Calculated properties

crystal	space group	case	functional	result
C	Fd-3m, #227	substitutional silver (AgC), charge 0, spin 3/2, about Td symmetry, nucleus: C with 4 C at 1.52 to 1.55 Å, 3.93 Å from the atom with the most spin, mean of 12 alike	HSE06 hybrid DFT	¹³C isotropic hyperfine parameter a_iso 11.5 MHz; ¹³C anisotropic hyperfine parameter b (A∥ = a + 2b) 1.47 MHz; atomic spin population (Voronoi partitioning) 0.033 electrons; l = 0 projected spin population in the atom's PAW sphere 0.005 electrons; l = 1 component of the spin population in the atom's PAW sphere 0.020 electrons
4H-CSi	-	interstitial rhodium atom (Rh_i), 4H polytype, charge 0, spin 1/2, about C1 symmetry, nucleus: C with 4 Si at 1.81 to 2.03 Å and 1 Rh at 2.18 Å, 3.34 Å from the atom with the most spin	DD-PBE0 on HSE06 geometries	¹³C isotropic hyperfine parameter a_iso 1.85 MHz; ¹³C anisotropic hyperfine parameter b (A∥ = a + 2b) 3.86 MHz; atomic spin population (Voronoi partitioning) 0.037 electrons